Computed values

Co on Sn's site in rutile SnO2 [P42/mnm] (charge 0, spin 1/2, about D2h symmetry, nucleus: Sn with 6 O at 2.04 to 2.11 Å, 3.66 Å from the atom with the most spin, mean of 4 alike) was studied in DD-PBE0 on HSE06 geometries (remark: the isotropic part lacks core polarization), where its isotropic component of the tin-119 hyperfine tensor equals -22.0 MHz and its anisotropic ¹¹⁹Sn hyperfine coupling constant b (A∥ = a + 2b) equals 0.66 MHz.